monoclinic HfO2 [P21/c], Ag on Hf's site, net spin 1 μB at charge 0 and 0 μB at charge -1
functional: HSE06 hybrid DFT
remark: one charge is never the lowest (negative U); from an extrapolated curve; such values missed their lab check
relaxation energy (charge 0, from the geometry of charge -1): 1.23 eV
Huang Rhys factor (charge 0, from the geometry of charge -1): 38